{"compound": "Ru₉Sb₈Zn₇", "space_group": "#225", "system": "substitutional germanium impurity at the antimony site (4-fold site), 1/8 substitution", "method": "HSE06", "electronic density of states near the Fermi level (within about 0.4 eV) [states/eV per atom]": 0.515}
{"compound": "Ba₃Cu₂Si₄", "space_group": "#12", "method": "HISS+SOC", "electronic density of states near the Fermi level (within about 0.2 eV) [states/eV per atom]": 0.455}
{"compound": "GaMoO₄(110) surface", "space_group": "#109", "system": "4.6 Å thick film", "method": "r2SCAN", "remark": "doubtful: the gap is so narrow that the bands may be crossed or inverted", "calculated energy band gap [eV]": 0.07}
{"compound": "In₅N₃P₂(112̄0) surface", "space_group": "#160", "system": "7.5 Å thick film", "method": "r²SCAN+D3(BJ)-ATM", "E_vac − E_CBM [eV]": 4.59}
{"compound": "Ge₄SiSn(100) surface", "space_group": "#119", "system": "slab thickness 8.2 Å, H-passivated", "method": "r2SCAN", "excess energy per unit surface area vs. the bulk and free H₂ molecules [J/m^2]": 0.304}
{"compound": "BiC₂SnY₄", "space_group": "#187", "method": "PBEsol", "electronic density of states near the Fermi level (within about 0.4 eV) [states/eV per atom]": 0.349}
{"compound": "In8Al2As8BiSb", "space_group": "Pm", "method": "r2SCAN", "mass density [g/cm³]": 5.448, "mean NN distance [Å]": 2.610, "lattice constant a [Å]": 7.534, "b [Å]": 4.346, "lattice constant c [Å]": 17.89, "conventional unit cell angle β [deg]": 98.05}
{"compound": "Co₂Cu₂Ni₃", "space_group": "#107", "method": "EAM (force field)", "bulk modulus B0 [GPa]": 152}
{"compound": "Na2TlSbI6", "space_group": "R3", "system": "neutral I vacancy (site 2 of 2), 30-atom cell, from the pure elements", "method": "PET-OMat-S (machine-learned potential)", "energy of formation [eV]": 1.73}
{"compound": "CMoNTa", "space_group": "#164", "method": "WC", "electronic density of states near the Fermi level (within about 0.4 eV) [states/eV per atom]": 0.299}
{"compound": "kyanite (Al2SiO5)", "space_group": "P-1", "system": "Li substituting for Si (site 2 of 2), 1 in 8", "method": "optB88-vdW", "calculated largest energy gap near the Fermi level [eV]": 5.038, "calculated energy separation between the highest filled and lowest empty states [eV]": 0.163, "measured": "undoped Al2SiO5 (kyanite, P-1): band gap 9.4 eV (300 K, normal-incidence specular reflectance)"}
{"compound": "SnS", "space_group": "P21/m", "system": "Te substituting for S, 1 in 16", "method": "r²SCAN+rVV10", "substitution energy [eV]": 0.88}